| Formula | Space group | Functional | Mean fractional phonon linewidth ⟨Γ/ω⟩ at T = 300 K from r²SCAN [%] |
|---|---|---|---|
| Hf6PtC4 | Cmcm | Boltzmann equation in r2SCAN | 0.4 |
| Rb<sub>2</sub>BaO<sub>2</sub> | P2<sub>1</sub>/c, No. 14 | Boltzmann equation in r2SCAN | 10.0 |